{"formula": "spinel CdMn2O4", "xc": "r2SCAN+U", "D_calc [g/cm^3]": 5.66, "energy relative to competing phases [meV per atom]": -26}
{"formula": "TiS", "sg": "P-6m2", "experimental value": "TiS (P63/mmc): density = 4.46 g/cm³", "xc": "PBE", "D_calc [g/cm^3]": 4.46, "cohesive energy of the solid [eV per atom]": 5.66, "DOS at EF [per eV per atom]": 0.17}
{"formula": "CoRe4Si", "sg": "I422, no. 97", "xc": "r2SCAN", "D_calc [g/cm^3]": 17.20, "energy relative to competing phases [meV per atom]": 50, "cohesive energy of the solid [eV per atom]": 6.70, "DOS at EF [per eV per atom]": 0.86}
{"formula": "CMn3N", "sg": "C2/m, no. 12", "xc": "r2SCAN", "D_calc [g/cm^3]": 6.17, "cohesive energy of the solid [eV per atom]": 4.69, "DOS at EF [per eV per atom]": 0.276}